Ni(111) with adsorbed CH3NC / rev-vdW-DF2 / shortest bond from adsorbate C to surface Ni: 1.91 Å / longest C-N bond length within the adsorbate: 1.43 Å / C-H bond length within the adsorbate: 1.10 Å
CH3N(CH2)CH2CH2N(CH3)CH3 on the mixed aluminum/nickel-terminated NiAl (110) surface / rev-vdW-DF2 / shortest bond from adsorbate C to surface Ni: 2.01 Å / shortest bond from adsorbate N to surface Al: 2.12 Å / longest C-N bond length within the adsorbate: 1.52 Å / C-C bond length within the adsorbate: 1.53 Å